Computed values

Crystal; Case; Theory; Remark; Interstitial N energy relative to the most stable N site there [eV]
diffusion of N along the Rh(111)–α-quartz SiO2(0001) coincidence boundary, SiO2 being O-terminated; near-coincidence 13:4 cell, rotated through 13.9°, SiO2 layer under -1.5% and -1.5% in-plane strain; RPBE; "the same calculation in r2SCAN missed its lab check; an idealized interface; some host atoms leave their sites in the lowest form"; 0.00